Simulation summary

With optB88-vdW//rev-vdW-DF2, we obtain for the H-transfer step from adsorbed CCHCHCHC to the Ru(0001) surface, CCHCHCHC* → CCHCCHC* + H* (remark: the same calculation in rev-vdW-DF2 missed its lab check) an activation barrier from the adsorbed reactant of 1.29 eV.